DFT results

isolated Cu adatom at an Co-alloyed A-type step edge on Cu(111) (Co in alternate edge sites); transition-state theory on PBEsol (remark: the same calculation in r2SCAN+rVV10 missed its lab check on barriers; the added element's arrangement is assumed); step-edge diffusion hop rate per path along the lower side of the step at 25 °C 300000 s⁻¹; step-edge diffusion hop rate per path along the lower side of the step at 100 °C 8.2e+06 s⁻¹; step-edge diffusion hop rate per path along the lower side of the step at 250 °C 3.5e+08 s⁻¹; step-edge diffusion hop rate per path along the lower side of the step at 400 °C 2.8e+09 s⁻¹
one Cu adatom at the A step of Rh(111), the step with a square microfacet; transition-state theory on RPBE with PBEsol's prefactor (remark: the same calculation in r2SCAN+rVV10 missed its lab check on barriers); step-edge diffusion hop rate per path along the lower side of the step at 25 °C 330000 s⁻¹; step-edge diffusion hop rate per path along the lower side of the step at 100 °C 9.2e+06 s⁻¹; step-edge diffusion hop rate per path along the lower side of the step at 250 °C 4.1e+08 s⁻¹; step-edge diffusion hop rate per path along the lower side of the step at 400 °C 3.3e+09 s⁻¹